First-principles data

Si0.5Ge0.5(100)-(2×1), with one H on each dimer atom, then modified (added HCl: 3.3 per nm²), recoil ejection of Cl from the surface, kick along the outward normal to the Cl atom, which has 1 Cl-Si bond to the surface and is outermost, 1.22 nm² cell at 0 K | r²SCAN | pre-recoil Cl–Si bond distance between the kicked species and the surface 2.05 Å | pre-kick Bader charge of the kicked Cl -0.73 e